compound  space group  method  result
C23H28NO3P  P1  r2SCAN+rVV10  bulk modulus 12 GPa
Y2Pt2Al  C2/c  r2SCAN meta-GGA  interband ε2 (0.5 eV) 67; interband ε2 (0.75 eV) 50; interband ε2 (1 eV) 38; interband ε2 (1.25 eV) 28; interband ε2 (1.5 eV) 22; interband ε2 (2 eV) 15
GdTeCl  P4/nmm  r2SCAN+rVV10  electron mass (in the ab plane) 0.37 m_e; electron mass (along c) 0.93 m_e
KPuGe2Br8  P-1  r2SCAN+rVV10  sizes of spin moments (with spin-orbit coupling, Pu) 4.63 μB; net spin moment (with spin-orbit coupling) 4.85 μB per formula unit
Tl3SBr  C2/m  r2SCAN+rVV10  band centre from the valence band top (filled shells, Br 4p) -3.06 eV
C10H12MnN6O2Se2  P21/c  r2SCAN+rVV10  electron density of states mass 8.1 m_e; effective density of conduction states at 300 K 5.8e+20 per cm³; distance to the next conduction band of its spin 0.00 eV; hole density of states mass 17 m_e; effective density of valence states at 300 K 1.8e+21 per cm³; distance to the next valence band of its spin 0.15 eV
RbLiPa2S5  I4/mcm  r2SCAN shifted to the HSE06 gap  theoretical onset above band gap 0.00 eV; onset of direct absorption at 10 per μm 0.87 eV; efficiency of an ideal solar cell 0.5 μm thick by direct absorption 26.5 %
RbTlTiO3  Cmcm  r2SCAN meta-GGA  theoretical band gap 3.26 eV
Ti7MoN8  Fm-3m  r2SCAN meta-GGA  absorption of a small sphere in water (400 to 700 nm) 42 μm²/μm³; absorption of a small sphere in water (700 to 1350 nm) 2.0 μm²/μm³
Ta5Nb6Sb  Immm  r2SCAN meta-GGA  formation energy -0.05 eV/atom
BaPt3Cu2  P6/mmm  r2SCAN meta-GGA  bulk modulus 140 GPa
KSrFeCmO6  F-43m  r2SCAN+U  reflectance (450 nm) 24 %; reflectance (550 nm) 33 %; reflectance (633 nm) 42 %; reflectance (650 nm) 46 %
Ba2In5Sn3  Ibam  r2SCAN meta-GGA  electrons per atom (filled shells, Ba 5p) 6.0; band centre from the Fermi level (filled shells, Ba 5p) -14.70 eV; electrons per atom (filled shells, In 5s) 1.2; band centre from the Fermi level (filled shells, In 5s) -5.64 eV; electrons per atom (filled shells, In 5p) 2.2; band centre from the Fermi level (filled shells, In 5p) -3.28 eV
SrCu5Ga7  Imm2  r2SCAN meta-GGA  field gradient Vzz (Sr) 1.33 ×10²¹ V/m²; field gradient's asymmetry (Sr) 0.98; quadrupole coupling size (Sr) 9.80 MHz; highest NQR line (Sr) 1.50 MHz
Tl2SbSe3  C2/m  r2SCAN+rVV10  mean Bader basin volume (Tl) 27.6 Å³; mean Bader basin volume (Sb) 22.5 Å³; mean Bader basin volume (Se) 29.9 Å³
CoMn2O4  P41  r2SCAN+U  effective density of valence states at 300 K 1.5e+20 per cm³; distance to the next valence band of its spin 0.00 eV; distance to the valence top of the other spin 0.36 eV
Li6RuN4  P42/nmc  r2SCAN meta-GGA  nearest neighbours (Ru–N) 1.87 Å; nearest neighbours (Li–N) 1.99 Å
ordered TlI0.6Br0.4  C2/m  r2SCAN+rVV10  energy above hull 27 meV/atom; cohesive energy 2.70 eV/atom; density 6.60 g/cm³; formation energy with spin-orbit coupling -0.705 eV/atom
CaHg2CdF8  I-4m2  r2SCAN meta-GGA  electrons per atom (filled shells, Hg 5d) 9.9; band centre from the valence band top (filled shells, Hg 5d) -3.27 eV; electrons per atom (filled shells, Cd 4d) 10; band centre from the valence band top (filled shells, Cd 4d) -5.05 eV; electrons per atom (filled shells, F 2p) 5.7; band centre from the valence band top (filled shells, F 2p) -2.04 eV
K5GaI6  C2/m  r2SCAN+rVV10  field gradient Vzz (Ga) -0.087 ×10²¹ V/m²; field gradient's asymmetry (Ga) 0.26; quadrupole coupling size (Ga) 0.360 MHz; highest NQR line (Ga) 0.182 MHz
Y4Cu3In  R-3m  r2SCAN meta-GGA  absorption of a small sphere in water (400 to 700 nm) 19 μm²/μm³; absorption of a small sphere in water (700 to 1350 nm) 9.1 μm²/μm³
NiRhPdPt  I-4m2  r2SCAN meta-GGA  resistivity times mean free path along worst axis 11.8 ×10⁻¹⁶ Ω m²; spin polarisation of current -12 %
ordered Mg0.5Cd0.5O  R3m  r2SCAN shifted to the HSE06 gap  refractive index at long wavelengths 1.91; electronic permittivity 3.65; refractive index at 589 nm 2.08; birefringence at long wavelengths 0.044; birefringence at 589 nm 0.041; onset of direct absorption at 1 per μm 2.19 eV
ZnNb4Te8  F-43m  r2SCAN+rVV10  theoretical band gap 0.21 eV
K2Se5  P212121  HSE06 hybrid DFT  theoretical least direct gap 1.63 eV; theoretical band gap with spin-orbit coupling 1.56 eV
As4S5  P21/m  r2SCAN+rVV10  elastic constant (C11) 21.9 GPa; elastic constant (C12) 9.4 GPa; elastic constant (C13) 10.6 GPa; elastic constant (C22) 20.2 GPa; elastic constant (C23) 11.1 GPa; elastic constant (C33) 25.9 GPa
C16H20MnN10O4S2  P-1  r2SCAN+rVV10  formation energy -0.24 eV/atom
SrIrGa4  Pmma  r2SCAN meta-GGA  shear modulus 39.7 GPa; Young's modulus 101 GPa; Poisson ratio 0.27; density 7.93 g/cm³; hydrostatic bulk modulus 70.7 GPa; universal anisotropy index 0.77
CsClF2  Pnnm  r2SCAN with spin–orbit coupling  valence spin splitting 0.00 meV; valence spin splitting coefficient α 0.00 eV Å; conduction spin splitting 0.00 meV; conduction spin splitting coefficient α 0.00 eV Å
ZrMn3  R-3m  r2SCAN meta-GGA  electrons per atom (filled shells, Zr 4d) 3.2; band centre from the Fermi level (filled shells, Zr 4d) -1.69 eV; electrons per atom (filled shells, Mn 3d) 5.6; band centre from the Fermi level (filled shells, Mn 3d) -2.94 eV
Ba2RuOsO6  R-3m  r2SCAN meta-GGA  mean Bader basin volume (Ba) 21.8 Å³; mean Bader basin volume (Ru) 11.3 Å³; mean Bader basin volume (Os) 10.4 Å³; mean Bader basin volume (O) 11.9 Å³
MnOsSb2O6  P21/c  r2SCAN+U  magnetic moment 0.30 μB/atom